Computed values

m-HfO₂, Feᵢ, charge 0, spin 1, about C1 symmetry, nucleus: O with 4 Hf at 2.16 to 2.32 Å and 1 Fe at 2.41 Å, 2.41 Å from the atom with the most spin; r2SCAN on HSE06 geometries; Voronoi spin population of the atom 0.036 electrons
wurtzite GaN doped with 16.7% B on the cation sites, (0001) film with ε_xx = ε_yy = -3% in the film plane, one Ga₄₀B₈N₄₈ SQS supercell, all dipoles reversed together via the layered hexagonal structure; HSE06 on r2SCAN+rVV10 geometries; theoretical energy gap (at the transition state) 3.20 eV
clean W(110), reaction CoCp(CO)2 → Co(C5H5)(CO)* + CO* (CoCp(CO)2 = dicarbonyl(cyclopentadienyl)cobalt), at a gas pressure of 10 Pa, in a 1.13 nm² simulation cell; transition-state theory on r2SCAN+rVV10 (remark: this method missed its lab check on sticking probabilities; an upper limit; no saddle was found); log10 of the reactive uptake coefficient at 250 °C 0.0
beta-Si₃N₄, Cᵢ, spin-polarized, total moment 1 μB at charge state +1 and 2 μB at charge state 0, not the lowest-energy structure but a metastable one at charge state 0; r2SCAN (remark: such energies were too low in their lab check); vertical photoionisation energy for electron release from charge state 0 3.94 eV; vertical optical emission energy, defect to valence band, charge 0 before capture 1.05 eV
wurtzite AlN doped with 8.33% Gd on the cation sites, (0001) growth plane, +2% biaxial strain, disorder represented by a single quasi-random Al₄₄Gd₄N₄₈ supercell; r2SCAN (remark: the same calculation in r2SCAN+rVV10 missed its lab check); k_t² 12.2 %
gaseous Mo(allyl)(CO)⁺, quintet, cation of: (allyl)(carbonyl)molybdenum; PBE0-D3(BJ)//ωB97X-D3(BJ) (remark: a ground state's spin is unsure); quintet-to-triplet electronic energy change 0.03 eV
reactant complex for gas-phase abstraction from NiCl₂ by atomic hydrogen to give NiCl and HCl, spin multiplicity 2; PBE0-D3(BJ)//ωB97X-D3(BJ) (remark: not checked against measurements); enthalpy relative to the separated reactants at 298 K -135.2 kJ/mol
beta-Ga₂O₃, (Va_O + Va_O) complex, 3-fold Ga-coordinated O site (mean distance 1.87 Å) and 3-fold Ga-coordinated O site (mean distance 1.87 Å), total magnetic moment 1 μB for q = +1 and 0 μB for q = 0, metastable configuration for q = +1; HSE06 (remark: one charge is never the lowest (negative U); the carrier changes its orbital on the way; such barriers missed their lab check, and real ones can be far lower); ΔE_b for electron capture, q = +1 (classical, from potential energy curves along the configuration coordinate) 0.15 eV; ΔE_b for e⁻ capture (Marcus), initial charge state +1 0.20 eV
gaseous CH2FCN, name: fluoroacetonitrile; binary-encounter-Bethe (BEB) theory on Hartree-Fock orbitals with an ωB97M-V threshold (remark: not checked against measurements; its ionization threshold is unsure); electron-impact TICS at 15 eV 0.239 Å²; electron-impact TICS at 20 eV 1.14 Å²; electron-impact TICS at 30 eV 3.05 Å²; electron-impact TICS at 50 eV 5.05 Å²; electron-impact TICS at 70 eV 5.77 Å²; electron-impact TICS at 100 eV 5.97 Å²
titanium cluster containing 2 atoms, supported on cobalt(0001), best structure from the search, no reaction with the substrate; RPBE (remark: the same calculation in r2SCAN+rVV10 missed its lab check); energy gain per atom on clustering of isolated adatoms (positive if clustering is favourable) -0.06 eV; energy cost of splitting off one atom as an isolated adatom -0.11 eV; E_form per atom (vs. bulk metal) 0.08 eV; binding energy per atom relative to free atoms (positive = bound) 4.74 eV
non-crystalline In₂O₃, In atom (bonded to 5 O; 3.86 Å from the defect) at an O vacancy holding one H (charge -1; as H on metal; the missing O was bonded to 3 In; nearest metals In at 2.1 Å, In at 2.4 Å, In at 2.5 Å, In at 3.2 Å and In at 3.6 Å); HSE06 on r2SCAN geometries (remark: such values missed their lab check, which had only other elements; a learned potential made the glass; it may ionize in a larger cell; metals trap two of the electrons, and in HSE06 such forms are almost never as stable as charge +1; includes a lasting rearrangement of the glass; the sign means little, as η is near 1); C_Q(¹¹⁵In) -140 MHz
non-crystalline InGaZnO₄, In atom (bonded to 5 O; 2.17 Å from the defect) at an O vacancy (charge 0; the missing O was bonded to 3 In and 1 Ga; nearest metals In at 1.7 Å, In at 2.2 Å, Ga at 2.2 Å, In at 2.3 Å and Ga at 3.5 Å); LAK on r2SCAN geometries (remark: such values missed their lab check, which had only other elements; a learned potential made the glass; it may ionize in a larger cell); C_Q(¹¹⁵In) -145 MHz
gas-phase dissociative ionization e⁻ + Hf(NMe2)(OEt) → Hf(NMe2)⁺ + OEt + 2 e⁻; r2SCAN-D4//ωB97X-D3(BJ) (remark: not checked against measurements; a structure keeps a stray imaginary mode); thermochemical threshold E_th(0 K) 10.73 eV
the reaction Si3H8* → SiH3SiH2* + SiH3* on Si-terminated C54-TiSi2(111); optB88-vdW//rev-vdW-DF2 (remark: not checked against measurements); reaction energy with each species adsorbed separately -0.32 eV
gaseous OsF4⁺, quartet, cation of: osmium tetrafluoride; ωB97M-V//ωB97X-D3(BJ) (remark: a ground state's spin is unsure); electronic spin-state splitting E_doublet − E_quartet -0.08 eV
(0001)-cut slab of B4 (wurtzite, P63mc) ZnO with 3 cationic layers and vacuum on both sides, (2×2) cell, F⁻(ads) on the + face, H⁺(ads) on the − face, 2 of each per 36 Å²; one-shot HSE06 on r2SCAN+rVV10 orbitals and geometries (remark: not checked against measurements; sensitive to the arrangement of H; the k-mesh can miss a band edge); electron affinity χ of the positively poled surface, referenced to the bulk conduction band minimum 5.24 eV; EA (bulk band edge, negative polar face) 3.47 eV
fluorosilicate glass (SiOF) with 7% F (modelled as Si36F8O68), reaction Si-O + H2O → Si-OH + H-O of one molecule with one Si-O bond, at one 1.62 Å bond picked for a low transition state, with the attacked Si bonded to 1 F and 3 O, and the leaving O to 2 Si at an angle of 135° to the bond, in the product; r2SCAN+rVV10 (remark: the glass is a bond-switching model); Si–O distance (attacked atom to leaving atom) 2.85 Å; separation between the Si under attack and the incoming molecule's O 1.60 Å; O(molecule)–H(transferred) distance 3.50 Å; separation between the departing oxygen and the hydrogen being transferred 0.97 Å
organosilicate glass (SiCOH) with two methyl groups to three Si (modelled as Si27C18O45H54), reaction Si-O + CH3OH → Si-OCH3 + H-O of one molecule with one Si-O bond, at one 1.63 Å bond picked for a low transition state and for a low product, with the attacked Si bonded to 4 O, and the leaving O to 2 Si at an angle of 126° to the bond, at the transition state; r2SCAN+rVV10 (remark: the glass is a bond-switching model); atoms-in-molecules (AIM) charge on the Si undergoing attack 3.26 e; Bader effective charge of the departing O atom -1.55 e; Bader charge q of the O from the incoming molecule -1.32 e; Bader charge on the transferred H atom 0.64 e
reaction Sc(Me-amd)Cp2* → Sc(cyclo[CCHCHCHCH])(Me-amd)(Cp)* + H* on Al/Sc-terminated Al3Sc(111), Me-amd: N,N'-dimethylacetamidinate; harmonic transition-state theory on rev-vdW-DF2 (remark: this method missed its lab check on barriers; a lower path, on which other bonds change too, may exist); log10 of the forward rate coefficient in s⁻¹ at 200 °C 4.2; log10 of the forward rate coefficient in s⁻¹ at 300 °C 5.8; log10 of the forward rate coefficient in s⁻¹ at 400 °C 7.0; base-10 logarithm of the per-site reverse rate constant in s⁻¹ at 300 °C and unit coverages -3.8; log10 γ at 300 °C, γ = reaction probability per gas-surface collision -3.0
amorphous SiO2 with 4.1 OH per nm², bis(ethylcyclopentadienyl)ruthenium adsorbed on a full inhibitor layer of CF3COOH (bound by CF3COOH + OH* → C2O2F3* + H2O; 3.4 per nm²), 1.45 nm² cell; r2SCAN+rVV10 (remark: not checked against measurements; crowded by its periodic images; one patch of a glass that a learned potential made; the slab has a lower form); energy change on adsorption of the intact molecule (negative if bound) -0.72 eV
aqueous complexation reaction [TiO(H₂O)₅]2+ + HF = [TiF(OH)(H₂O)₄]2+ + H₂O; r2SCAN-D4/SMD//B3LYP-D4 with no outer waters (remark: not checked against measurements, and ωB97M-V/SMD's mean absolute error on binding constants is 8.1 log units); logarithmic equilibrium constant log K at 25 °C 6.2
D022 Al3Nb (I4/mmm), r2SCAN structure; HSE06; average carrier speed at the Fermi level 5.29 ×10⁵ m/s
LaPdPb (P-62m), r2SCAN structure; r2SCAN with spin–orbit coupling; average carrier speed at the Fermi level 3.95 ×10⁵ m/s
the aqueous cleavage of the Si-N bond of Si(OH)-NH at a corner of the cage Si4(NH)6, whose other corners bear H (a cluster model of silicon nitride) by water (helped by H3PO4), 3 further explicit waters, etchant at 1 mol/L, associative path; ωB97M-V/C-PCM//B3LYP-D4 (remark: this method missed its lab check; the vibrations don't confirm a saddle); Gibbs free energy of the fifth transition state (Si–O bond cleavage) relative to the separated reactants at 25 °C 3.1 kJ/mol
vacancy-compensated Mn-doped Pca2₁ ZrO₂, Mn on 6.25% of cation sites and vacancies on 3.12% of O sites, cell and ions relaxed to zero stress, single Zr₃₀Mn₂O₆₂ SQS cell, single-domain state, 1 along the long axis, 3 along P measured from the fluorite phase; PBEsol (remark: not checked against measurements); elastic stiffness constant C44 69 GPa; elastic stiffness constant C55 68 GPa; elastic stiffness constant C66 99 GPa
the gas-phase reaction SiH2(CH3)2 → SiH2CH3 + CH3; a collision-limit estimate on ωB97M-V//PBE0-D3(BJ) with Lindemann falloff (remark: not checked against measurements); common logarithm of an upper bound to k in s⁻¹ at 300 °C, N₂ bath gas at 100 Pa -16.2
diamond cubic Si (Fd-3m), interstitial H next to interstitial N, charge 0, C1 symmetry, local vibrational mode: the highest of 4, mainly a stretch of N-H; r2SCAN (remark: the structure may be metastable in r2SCAN); harmonic frequency 3381 cm⁻¹; harmonic wavenumber for a supercell of 64 lattice sites with single-k-point sampling 3405 cm⁻¹; harmonic wavenumber with deuterium substituted for the hydrogen atom of the defect 2469 cm⁻¹; harmonic LVM frequency (defect nitrogen as ¹⁵N instead of ¹⁴N) 3374 cm⁻¹
Al₂Cu (I4/mcm), stoichiometric composition; RPBE + transition-state theory with r2SCAN vibrations (remark: the same calculation in r2SCAN missed its lab check on diffusion in compounds; a lower path may exist); activation energy for net-transport (non-tracer) diffusion of Cu in the basal plane at 300 °C 1.96 eV; log10[D_Cu (cm² s⁻¹)] for net mass transport, not tracer diffusion, at 100 °C, ⊥ c -26.3; log10[D_Cu (cm² s⁻¹)] for net mass transport, not tracer diffusion, at 300 °C, ⊥ c -17.1; log10[D_Cu (cm² s⁻¹)] for net mass transport, not tracer diffusion, at 400 °C, ⊥ c -14.5
the reaction Al(CH3CH(CH2)CH3)F* → Al(CH3CH(CH2)CH3)* + F* on Al-terminated Al3Ta(110); harmonic transition-state theory on optB88-vdW//rev-vdW-DF2 (remark: the same calculation in rev-vdW-DF2 missed its lab check on barriers); log10 of the forward rate coefficient in s⁻¹ at 200 °C 6.3; log10 of the forward rate coefficient in s⁻¹ at 300 °C 7.6; log10 of the forward rate coefficient in s⁻¹ at 400 °C 8.5
the reaction TiCpCl* → Ti(Cp)* + Cl* on Si-terminated TiSi(210) (axes b < c < a); r2SCAN+rVV10//rev-vdW-DF2 (remark: the same calculation in rev-vdW-DF2 missed its lab check; the top lies below the separated reactants or products); intrinsic activation energy of the surface step, from the adsorbed reactant 0.89 eV
Al on In's site in free-standing monolayer InSe; HSE06; thermodynamically stable charge state with the Fermi level at mid-gap 0.00 e; exclusively stable charge state 0.00 e
the reaction MoO2F2* → MoO2F* + F* on Mo(321); RPBE//rev-vdW-DF2 (remark: this method puts whole depositions too far uphill); reaction energy with each species adsorbed separately -0.91 eV